crystal & space group & case & functional & remark & result \\
\hline
monoclinic Sn$_{3}$Cd$_{3}$Cu$_{2}$O$_{8}$ & C2, monoclinic & - & r2SCAN & - & harmonic mean of the directional hole effective masses 1.137 m_0 \\
monoclinic ZrHfSi$_{2}$O$_{8}$ & C2/m, monoclinic & - & r2SCAN & - & average volume per atom 12.7 Å3/atom \\
monoclinic NbTa$_{2}$N$_{3}$ & Cm, monoclinic & ε$_{biax}$ = -1% in the (001) plane & SevenNet-0 (machine-learned potential) & - & E$_{strain}$ 3.653 meV per atom; direction-averaged in-plane stress σ$_{ip}$ (positive for tension) -5.429 GPa \\
rhombohedral MoTiN$_{2}$ & R$\bar{3}$m, rhombohedral & - & PBE & - & electronic density of states near the Fermi level (within about 0.2 eV) 0.542 states/eV per atom; Fermi-surface average of v$_{F}$ 5.357 10⁵ m/s \\
trigonal PtLi$_{2}$C$_{2}$ & P$\bar{3}$m1, trigonal & -0.5% [11$\bar{2}$0] uniaxial strain & SevenNet-0 (machine-learned potential) & - & E$_{strain}$ 0.024 meV per atom; σ (uniaxial, tension positive) -0.107 GPa \\
YSc2AlN4 & Pm & - & PBEsol & without LO-TO splitting & highest phonon wavenumber at q = 0 (without LO–TO splitting) 682 1/cm \\
SrCaGaTaO6 & I-4 & +1.2% biaxial strain in the (001) plane & MACE-MPA-0 (machine-learned potential) & - & average volume per atom 12.5 Å3/atom \\
HAsTe3 & R-3 & at 0.5 GPa & vdW-DF & - & average volume per atom 26.3 Å3/atom \\